Within LDA, caesium silver bismuth bromide double perovskite (at 1.5 GPa) is found to have a me* of 0.27 m0. rhombohedral MgZn6S6Se (space group R3m, rhombohedral) was studied in PBEsol+D3, where its reciprocal of the direction-averaged inverse hole effective mass equals 0.439 m0. rhombohedral ordered Ta0.5Nb0.5Te2 (space group R3m, rhombohedral) was studied in rVV10, where its lowest optical-branch frequency at the BZ center (negative for an imaginary mode) equals 23.00 1/cm. Within TM, Mg2Ni3Si Laves phase (-2% uniaxial strain along [0001]) is found to have an electronic DOS in a window of about ±0.2 eV centered on the Fermi energy of 0.373 states/eV per atom, a ΔE vs. the undeformed cell of 4.149 meV atom⁻¹ and a uniaxial stress σ (positive in tension) of -5.005 GPa. monoclinic HfSn2S6 (space group C2/m, monoclinic) was studied in GLLB-SC, where its reciprocal of the direction-averaged inverse hole effective mass equals 0.822 m0. monoclinic C6H3Cl3 (space group C2/c, monoclinic) was studied in PET-OMAD-S+D3(BJ) (machine-learned potential), where its V/N equals 13.8 A^3/atom. Co4Pd (space group I4/mmm) (+0.75% biaxial strain in the (100) plane) was studied in PBEsol, where its V/N equals 11.5 A^3/atom. monoclinic C6H10F6N2Si (space group P2/c, monoclinic) (at 8 GPa) was studied in rVV10, where its computed band gap equals 3.79 eV. Within r2SCAN+D3(BJ), Ge2H6Cl5SeTa (space group Cmc21) is found to have a V/N of 20.0 A^3/atom. Within rVV10, Ti4Ta4TeSe3 (space group I4mm) (remark: without LO-TO splitting) is found to have an ω_max(Γ) of 280 1/cm. Within rev-vdW-DF2, PoSe2 (space group R-3m) is found to have a V/N of 29.3 A^3/atom. Within r2SCAN, tetragonal V2Pd3 (space group I4/mmm, tetragonal) (-1.5% uniaxial strain along [110]) is found to have a V/N of 14.1 A^3/atom. Within HSE06, tetragonal Ga5Al2Sb7 (space group I-4m2, tetragonal) is found to have a computed lowest direct bandgap of 1.038 eV. Within optB88-vdW, rhombohedral Cd3ZnS2Te2 (space group R3m, rhombohedral) (-0.5% biaxial strain in the (0001) plane) is found to have a ΔE vs. the undeformed cell of 0.384 meV atom⁻¹ and a mean in-plane stress (negative in compression) of -0.422 GPa. orthorhombic Ba4GaTaO8 (space group Cmmm, orthorhombic) was studied in LDA (remark: doubtful: it includes the strain energy of another functional's geometry), where its enthalpy of formation equals -3.05 eV atom⁻¹. Within HSE06, orthorhombic scandium sesquioxide (Sc2O3) (space group Pbca, orthorhombic) (+3.6% biaxial strain in the (100) plane, other dimensions held) is found to have a computed band gap of 5.62 eV. Experiment gives unstrained Sc2O3 (cubic, Ia-3) a band gap of 6.0 eV.